Boltzmann transport at a constant relaxation time (r2SCAN's bands fitted to HSE06's, with spin-orbit coupling) predicts that Mg2CdZnS4 (I-42m) has a maximum n-type power factor at 600 K (τ = 10 fs) of 5.4 μW/(cm K²), a peak thermoelectric power factor (PF) for electrons along the most favorable axis at 600 K with a constant relaxation time of 10 fs of 5.6 μW/(cm K²), a maximum p-type power factor at 600 K (τ = 10 fs) of 55.5 μW/(cm K²), a (S²σ)_max for hole doping along the highest-PF axis (CRTA, τ = 10 fs, T = 600 K) of 57.9 μW/(cm K²), a hole conductivity effective mass at p = 10²¹ cm⁻³ and 600 K of 1.27 m_0 and a Seebeck coefficient at 600 K and a hole concentration of 10²¹ cm⁻³ in the constant relaxation time approximation of 158.3 μV/K.
Boltzmann transport at a constant relaxation time (r2SCAN's bands fitted to HSE06's, with spin-orbit coupling) gives CdZn4S5 (R3m) a maximum n-type power factor at 600 K (τ = 10 fs) of 4.9 μW/(cm K²), a peak thermoelectric power factor (PF) for electrons along the most favorable axis at 600 K with a constant relaxation time of 10 fs of 5.0 μW/(cm K²), a maximum p-type power factor at 600 K (τ = 10 fs) of 13.3 μW/(cm K²), a (S²σ)_max for hole doping along the highest-PF axis (CRTA, τ = 10 fs, T = 600 K) of 19.4 μW/(cm K²), a hole conductivity effective mass at p = 10²¹ cm⁻³ and 600 K of 1.55 m_0 and a Seebeck coefficient at 600 K and a hole concentration of 10²¹ cm⁻³ in the constant relaxation time approximation of 66.5 μV/K.